PBEsol predicts that BiCa2I [R-3m] (in the unit cell of Sr2BiI) has a Debye temperature ΘD from the average sound velocity of 121.7 K.

optPBE-vdW predicts that Sc2IrCo [Fm-3m] has a mean density of states in a window of roughly ±0.4 eV centred on EF of 0.402 states/eV per atom, a spin polarization P close to the Fermi level of 17.15 % and a maximum spin magnetic moment on a single atom of 0.493 μB.

PET-OMat-S (machine-learned potential) predicts that AsFeO6Pb2 [Fm-3m] (remark: not the ground state) has a lowest zone-center optical phonon frequency (negative if imaginary) of -46.19 cm-1.

SevenNet-l3i5 (machine-learned potential) gives Co5Nb2Ni4W [Pmm2] a volume of 12.2 Å3/atom.

r2SCAN predicts that Sc3Hf2TaIr6 [Cmmm] has a density of 15.02 g/cm3, an average distance from each atom to its closest neighbor of 2.778 Å, an a-axis lattice constant of 4.367 Å, a length of lattice vector b of 13.09 Å, a cell parameter along the c axis of 7.067 Å and an average Ta-site bond length (14 nearest neighbors) of 2.965 Å.

PBEsol predicts that FeNa2Se4Sn [I-4] (remark: not the ground state) has a density of 3.968 g/cm3, an average distance from each atom to its closest neighbor of 2.528 Å, an a-axis lattice constant of 6.671 Å, a cell parameter along the c axis of 10.09 Å and an average Fe-site bond length (4 nearest neighbors) of 2.365 Å.

r2SCAN gives L12 Pd3V (+3% uniaxial strain parallel to [001]) (remark: doubtful: the cells may be in different spin or electronic states, so their differences needn't come from the stated change) a mean density of states in a window of roughly ±0.2 eV centred on EF of 1.088 states/eV per atom, a mean carrier speed at the Fermi energy of 2.413 10⁵ m/s, a spin polarization P close to the Fermi level of 75.84 %, a maximum spin magnetic moment on a single atom of 1.684 μB, an E(ε) − E(0) of 3.790 meV/atom and an axial stress under uniaxial loading (tensile positive) of 4.747 GPa.

PBEsol gives HfPdNiGa [F-43m] (on the lattice of TiPdNiGa) a net magnetic moment μ of 0.00 Bohr magnetons per atom.

rVV10 predicts that C10H6Ga2F4N4 [C2/m] (remark: doubtful) has a CBM effective mass of 2.34 m0.

PET-OMat-S (machine-learned potential) gives Bi4SSc5 [I4/mmm] (in the unit cell of Sc5Sb4S) a compression modulus of 77 GPa.

PBEsol gives AlAuSTe [I212121] a volume of 24.7 Å3/atom.

MS2 predicts that IrRuZnGa [F-43m] has a mean density of states in a window of roughly ±0.2 eV centred on EF of 0.895 states/eV per atom and a mean carrier speed at the Fermi energy of 4.538 10⁵ m/s.